monoclinic HfO2 (P21/c), C on O's site next to Si on Hf's site, charge -2, at a 4-fold site of O, C1 symmetry by r2SCAN → ⟨d(Si–O)⟩ over 2 O neighbors of the defect Si 1.682 Å, d(C–Si) at the defect 1.836 Å, total spin moment m<sub>spin</sub> 0 μB